Computed values

Sn4Se5S3 (Cm) (+3% uniaxial strain along [001]) was studied in PBE+D3(BJ), where its hole mass (harmonic mean over directions) equals 0.837 m_e, its energy relative to the unstrained cell equals 1.631 meV/atom and its uniaxial stress, positive in tension equals 0.674 GPa. Within DFT (PBEsol), trigonal molybdenum tungsten aluminum nitride (MoWAl2N4) (#156) is found to have a lattice constant a of 2.977 Å, a lattice constant c of 23.00 Å, a density of 7.333 g/cm³, a mean distance to the nearest neighbour of 1.898 Å, a shortest distance from Al to its first shell of neighbours of 1.839 Å and a longest distance from Al to its first shell of neighbours of 1.888 Å. Within r2SCAN meta-GGA, monoclinic GeSiCSn (#8) (-0.75% (001) biaxial strain) is found to have a lattice constant a of 13.39 Å, a lattice constant b of 3.100 Å, a lattice constant c of 7.179 Å, a density of 5.298 g/cm³, a mean distance to the nearest neighbour of 2.087 Å and a shortest distance from C to its first shell of neighbours of 1.806 Å. Within WC, IrFeCoSi (F-43m) is found to have a net moment of 1.14 μB per atom.